First-principles data

| Compound | Method | Remark | n-type Schottky barrier [eV] | p-type Schottky barrier [eV] |
|---|---|---|---|---|
| Ni<sub>2</sub>Si(001)/Mg<sub>2</sub>PN<sub>3</sub>(100) | r2SCAN+rVV10 with HSE06 band edges | this method failed a lab check: a barrier's change between two metals on one substrate | 3.12 | 2.03 |
| NbAu<sub>2</sub>(11-20)/Cu<sub>2</sub>CdSiTe<sub>4</sub>(001) | r2SCAN+rVV10 with HSE06 band edges | this method failed a lab check: a barrier's change between two metals on one substrate | 0.64 | 0.50 |